BaCuLaS3 [Pnma] was studied in r2SCAN meta-GGA, where its stiffness matrix element C11 equals 111 GPa, its stiffness matrix element C12 equals 38.1 GPa, its stiffness matrix element C13 equals 48.8 GPa, its stiffness matrix element C22 equals 113 GPa, its stiffness matrix element C23 equals 48.5 GPa and its stiffness matrix element C33 equals 94.1 GPa.
Cs4CaPu3O12 [R-3] was studied in r²SCAN+U, where its Pu atomic magnetic moment μ(Pu) equals 1.97 μ_B.
AgBr6K2Mn [P2_1/c] was studied in r²SCAN+U+rVV10, where its Vzz(K) equals 0.49 ×10²¹ V/m², its quadrupole asymmetry parameter for potassium equals 0.85, its absolute value of eQV_zz/h at the potassium nucleus equals 0.717 MHz, its highest pure quadrupole resonance frequency of potassium equals 0.399 MHz, its Vzz(Ag) equals -0.82 ×10²¹ V/m² and its quadrupole asymmetry parameter for silver equals 0.28.
Within r2SCAN meta-GGA, CRhV3 [C2/m] is found to have a maximum ρλ over the transport axes of 26.6 ×10⁻¹⁶ Ω m².